Simulation summary

Formula, Symmetry, Case, Theory, Net magnetic moment [μB/atom]
V3O4, Fd-3m, ε_biax = -1.2% in the (001) plane, AM05, 0.93